## Ti$_{5}$B$_{6}$ (space group Cmmm)
r2SCAN results
remark: without LO-TO splitting
highest optical phonon frequency at Γ: 839 cm-1

## Tm$_{6}$ReO$_{12}$ (space group R-3)
r2SCAN results
remark: without LO-TO splitting
highest optical phonon frequency at Γ: 783 cm-1

## TlP$_{5}$ (space group Pmc2$_{1}$)
r2SCAN results
remark: without LO-TO splitting
highest optical phonon frequency at Γ: 488 cm-1

## MgV$_{3}$O$_{6}$ (space group P1)
r²SCAN+U results
remark: without LO-TO splitting
highest optical phonon frequency at Γ: 666 cm-1

## Ir$_{3}$S$_{8}$ (space group R-3)
r2SCAN results
remark: without LO-TO splitting
highest optical phonon frequency at Γ: 435 cm-1

## BaInIrO6 (space group P312)
r2SCAN results
remark: has imaginary modes; without LO-TO splitting
highest optical phonon frequency at Γ: 723 cm-1

## CaSb$_{4}$Te$_{7}$ (space group P-3m1)
r²SCAN+rVV10 results
remark: without LO-TO splitting
highest optical phonon frequency at Γ: 213 cm-1

## BSe (space group R-3m)
r²SCAN+rVV10 results
remark: without LO-TO splitting
highest optical phonon frequency at Γ: 1042 cm-1